Formula	Space group	System	Theory	Remark	Result
(2×1) Si(100) with one chlorine atom chemisorbed on each atom of the surface dimers	-	etch step (*Si)2SiCl2 + HF(g) → (*Si)SiCl2F + *SiH (HF breaking the Si-Si back bond; once the site has reacted with 1 Cl2), A_cell = 1.18 nm²	HSE06-D3(BJ)//r2SCAN+rVV10 with a ωB97M-V cluster correction	r2SCAN+rVV10 missed its lab check on barriers; includes the strain of a crowded layer	reaction barrier measured from the adsorbed initial state 1.29 eV; TS energy relative to isolated reactants 1.14 eV; activation energy of the reverse reaction 3.01 eV; overall energy barrier (largest rise from any state to a later one) 1.29 eV
aqueous cleavage of the Ge-Si bond of GeH-Si at a corner of a ten-atom cage cut from silicon and capped with H, as on a (111) face, with Si elsewhere (a cluster model of SiGe) by HF2⁻	-	direct reaction in 1 M etchant without forming an adduct, 3 extra explicit solvent waters	LC-ωPBE-D3(BJ)/SMD//B3LYP-D4	this method missed its lab check; the change with temperature is unreliable; ωB97M-V's barriers for Ge and SiGe are far above those from measured etch rates	log10 of the Eyring rate constant per bond (s⁻¹) at 80 °C and 1 M etchant -16.4
amorphous 3:1:1 indium-gallium-zinc oxide	-	In atom (neighbours O at 2.06, 2.09, 2.11, 2.13 and 2.16 Å; nearest metal In at 3.20 Å; 2.17 Å from the defect) at an O vacancy (charge +1; the missing O was bonded to 2 In, 1 Ga and 1 Zn; nearest metals Ga at 1.6 Å, In at 2.2 Å, In at 2.3 Å, Zn at 2.6 Å and Ga at 3.2 Å)	r2SCAN	not checked against measurements; a learned potential made the glass; the structure isn't a minimum in HSE06; it may ionize in a larger cell; this method's Ga and In couplings were 30 to 70% too small in two measured radicals; the isotropic part lacks core polarization; this form is never the stable one in HSE06	¹¹⁵In isotropic hyperfine coupling constant 99.0 MHz; ¹¹⁵In HFCC (smallest-magnitude principal component) 94.0 MHz; principal ¹¹⁵In hyperfine coupling constant of intermediate magnitude 96.0 MHz; strongest principal hyperfine coupling to the indium-115 nucleus 106 MHz
Ta(HN(CH3)2)(N(CH3)2)4(NH2) adsorbed on N-terminated ε-TaN(10-11)	-	-	r2SCAN+rVV10//rev-vdW-DF2	the same calculation in rev-vdW-DF2 missed its lab check	formation energy ΔEf with respect to solid tantalum and gaseous CH4, NH3 and H2 6.06 eV
encounter complex for gas-phase conversion of SnCl4 and Al(C2H5)3 into Sn(C2H5)Cl3 and Al(C2H5)2Cl by ligand exchange	-	multiplicity: singlet	ωB97M-V//ωB97X-D3(BJ)	not checked against measurements	enthalpy change from the free reactants at 298 K -27.3 kJ mol⁻¹
Cu(CH3NC(CH3)NCH2) adsorbed on Al-terminated θ-CuAl2(001)	-	-	optB88-vdW//rev-vdW-DF2	the same calculation in rev-vdW-DF2 missed its lab check; some starts fell apart, so it may be short-lived	formation energy ΔEf with respect to solid copper and gaseous CH4, NH3 and H2 3.17 eV
CsCl-type HgCa	-	r²SCAN geometry	r2SCAN + SOC + Boltzmann transport with a constant mean free path	not checked against measurements	[ρ(B) − ρ(0)]/ρ(0) (orbital, B ⊥ J, mean of three axes, Bλ = 100 T nm) 0.92 %; [ρ(B) − ρ(0)]/ρ(0) (orbital, B ⊥ J, mean of three axes, Bλ = 1000 T nm) 27 %; three-axis-averaged longitudinal orbital magnetoresistance at Bλ = 100 T·nm 0.085 %; three-axis-averaged longitudinal orbital magnetoresistance at Bλ = 1000 T·nm 2.9 %
TiSi2	Fddd, orthorhombic	isolated [001] wire in vacuum, 0.79 nm in diameter,, a shortest and c longest, Ti10Si20 per period, 30 atoms in total	r2SCAN	not checked against measurements; partly reconstructed from the ideal cut	energy per atom relative to the bulk crystal at 0 K 0.859 eV per atom; effective surface energy γ_eff at 0 K (excess energy per nominal area) 1.95 J m-2
the reaction CHOH* → CH* + OH* on Ru(10-11)	-	-	harmonic transition-state theory on r2SCAN+rVV10//rev-vdW-DF2	the same calculation in rev-vdW-DF2 missed its lab check on barriers	log10(kf/s⁻¹) at 200 °C 10.7; log10(kf/s⁻¹) at 300 °C 11.1; log10(kf/s⁻¹) at 400 °C 11.4; 300 °C reverse rate constant per site at unit coverages, log10(k/s⁻¹) -6.6
ferroelectric orthorhombic HfO2	-	Al at the Hf position, charge 0, spin 1/2, about C1 symmetry, nucleus: Al with 6 O at 1.91 to 2.01 Å, part of the defect, 1.97 Å from the atom with the most spin	DD-PBE0 on HSE06 geometries	a lower, rearranged state exists; the electron may be partly the host's own; the isotropic part lacks core polarization	isotropic hyperfine parameter a for ²⁷Al -24.3 MHz; axial part b of the aluminum-27 hyperfine interaction (A∥ = A_iso + 2b) 0.91 MHz
Ga2InAu2	P63/mmc, hexagonal	r²SCAN geometry	r2SCAN + SOC + Boltzmann transport with a constant relaxation time	the same calculation in r2SCAN missed its lab check on Hall coefficients for a constant mean free path	low-field Hall coefficient R0 for H ∥ a at T = 295 K -0.105 ×10⁻¹⁰ m³/C; 295 K low-field ordinary Hall coefficient (B along c, electrons negative, holes positive) 1.93 ×10⁻¹⁰ m³/C; ordinary ⟨RH⟩ (295 K, B → 0, orientation average) 0.574 ×10⁻¹⁰ m³/C
free-standing (001) slab of monoclinic (P21/c) Hf0.5Zr0.5O2 with 6 cation layers	-	layered Hf/Zr ordering, 1 adsorbed HCl per face, 27 Å² surface cell	r2SCAN+rVV10	not checked against measurements; sensitive to the arrangement of H; the k-mesh can miss a band edge	surface ionization potential on the side where the vacuum level lies higher 7.69 eV; IE (lower-E_vac face) 7.02 eV; higher-vacuum-level-side electron affinity 3.73 eV; electron affinity of the surface with the lower vacuum level 3.06 eV; computed energy gap (counting any surface states) 3.96 eV
pair of neutral Ne and Hf atoms in vacuum	-	lowest state found, positive when the dipole vector (− to +) points toward Hf	scalar-relativistic r2SCAN	-	dipole moment with the atoms 0.6 Å apart 0.92 D; dipole moment with the atoms 0.7 Å apart -3.33 D; dipole moment with the atoms 0.8 Å apart -2.81 D; dipole moment with the atoms 0.9 Å apart -2.82 D; dipole moment with the atoms 1 Å apart -2.62 D; dipole moment with the atoms 1.1 Å apart -2.23 D
amorphous InGaZnO4 generated with a cooling rate of 3 K/ps	-	Zn atom (bonded to 5 O at 1.95 to 2.38 Å), non-defective cell, melt-quench realization 2	HSE06 on r2SCAN geometries	such values missed their lab check; a learned potential made the glass	⁶⁷Zn quadrupolar coupling constant C_Q -27.3 MHz
β-Ga2O3 (space group C2/m) doped with 6.3×10²⁰ cm⁻³ Mo substituting for 1.67% of the Ga	-	neutral dopant in a periodic supercell, site coordinated by 6 O, undoped r2SCAN lattice parameters, without SOC	LAK on r2SCAN geometries	not checked against measurements; one dopant per cell can't show mixed charge states	number of free carriers per dopant atom in the host bands 0.00
SiO2/Si0.75Ge0.25(110) interface with the Si0.75Ge0.25 strained to Si	-	Si dangling bond (backed by three Si, a centre of the Pb family) near the interface, 0.9 Å into the Si0.75Ge0.25 from interface 1, total charge 0, reaction: Si• + H2 → Si-H + H	LC-ωPBE	one path at one site in one model; the released atom ends up bonded, not free; the reactants have a lower arrangement; the products have a lower arrangement; the same calculation in HSE06 missed its lab check	energy change of the reaction (products minus reactants) 0.09 eV
gas-phase reaction Mo(CO)5(SMe2) → Mo(CO)4(SMe2) + CO	-	-	ωB97M-V//PBE0-D3(BJ)	this method missed its lab check	bond dissociation enthalpy at 298 K 144.2 kJ mol⁻¹; reaction free energy at 298 K and 1 bar 98 kJ mol⁻¹; reaction free energy at 500 K and 1 bar 65 kJ mol⁻¹; reaction free energy at 700 K and 1 bar 33 kJ mol⁻¹
amorphous SiO2 surface with an OH density of 4.1 nm⁻²	-	reaction O-H* + HfCp(NMe2)3 → O-Hf(C5H5)(NMe2)2* + HNMe2 (HfCp(NMe2)3 = (cyclopentadienyl)tris(dimethylamido)hafnium) at a full inhibitor layer of trimethoxy(propyl)silane (bound by Si(nPr)(OMe)3 + H* → SiC5H13O2* + CH4O; 2.8 per nm²), in-plane cell area 1.45 nm²	ωB97M-V//r2SCAN+rVV10	not checked against measurements; a spectator ligand has slipped on or left its metal; one patch of a glass that a learned potential made; the slab has a lower form	reaction energy with the products still adsorbed, referenced to the separated reactants 1.86 eV
wurtzite Zn0.67Mg0.33O(0001) capacitor with short-circuited Pt(111) electrodes	-	8 cation layers, cation-ordered alloy with the minority species in zigzag chains, face-centered cubic Pt strained into lattice match with the film, sharp-interface monodomain model, layers indexed from the interface at the tail of P	r2SCAN+rVV10	not checked against measurements	g(EF) for cation layer 7 0.0068 per eV per cation; g(EF) for cation layer 8 0.031 per eV per cation
c-In2O3	-	Ru at the In position, site 8a, first coordination shell 6 × O, average site–O distance 2.18 Å	r2SCAN with HSE06 band edges	less sure for a partly filled d or f shell; the host's gap may be too narrow	charge-state transition level (2+/+) referenced to the VBM 1.68 eV; charge-state transition level (2+/+) under the CBM 0.92 eV
formation of C* and O* from surface-bound CO on the (111) facet of Ir with preadsorbed C at an areal density of 3.9 nm⁻²	-	slab cell with a surface area of 1.03 nm²	RPBE//rev-vdW-DF2	the barrier may be too high, as the path starts above the reactants' lowest state; the search may have missed a lower arrangement of the layer	activation energy (Ea) relative to the adsorbed reactant state 4.18 eV; Ea of the reverse step, with the products adsorbed apart as the reference 1.50 eV; ETS − E(gas-phase reactant) 2.58 eV; change in transition-state energy from the clean surface, with both energies relative to the gas 0.89 eV
the second intermediate in the aqueous cleavage of the Si-O bond of Si(NH2)3-OSiH3 (a cluster model of silicon oxynitride) by water	-	3 further explicit waters, in pure water, associative path; at this point: adduct	B3LYP-D4/C-PCM	-	distance between the central Si and the leaving O 1.741 Å
Mo(OH)Cl4 adsorbed on Mo(110)	-	-	rev-vdW-DF2	this method missed its lab check; some starts fell apart, so it may be short-lived	formation energy ΔEf with respect to solid molybdenum and gaseous HCl, H2O and H2 -6.59 eV
Co	P63/mmc, hexagonal	H atoms dispersed at random in the lattice interstices, 3.1 per 100 host sites, ferromagnetic initial configuration, static lattice, directionally averaged	PBEsol + Kubo-Greenwood	not checked against measurements; the extrapolation to zero broadening is over 20% unsure; may be somewhat high, as the method gives the perfect crystal a resistivity too; functionals differ widely on it	residual resistivity ρ_↑ of the spin channel parallel to the initial magnetic moments 6.1 μΩ cm; residual electrical resistivity of the down-spin subband alone (initial moments taken as spin up) 7.2 μΩ cm